Task: estimate the r2SCAN+rVV10 result for Hf(NEtMe)4 adsorbed on Ge(100)-(2×1), with one OH and one H on each dimer, and every OH on the same side of the row (coverage 0.39 per nm², intact) (remark: at best metastable, as a reacted form is lower in r2SCAN+rVV10).
Answer: d_min(Hf_ads-O_surf) 2.35 Å, d_min(H···N) for O-H···N hydrogen bonds donated by the surface 1.75 Å, maximum change in Hf–N bond length upon adsorption 0.085 Å and maximum change in C–N bond length upon adsorption 0.028 Å

Task: estimate the r2SCAN+rVV10 result for Hf(NMe2)4 adsorbed on bare tetragonal SrTiO3(001), TiO2-ended (molecularly adsorbed at 0.83 per nm²) (remark: partly dissociated, with a bond stretched by over 18%; the real surface's reconstruction is left out; at best metastable, as a reacted form is lower in r2SCAN+rVV10; a bond of the surface opens).
Answer: d_min(Hf_ads-O_surf) 2.10 Å, d_min(N_ads-Ti_surf) 2.05 Å, maximum change in Hf–N bond length upon adsorption 0.413 Å, maximum change in C–N bond length upon adsorption 0.031 Å and maximum change in C–H bond length upon adsorption -0.014 Å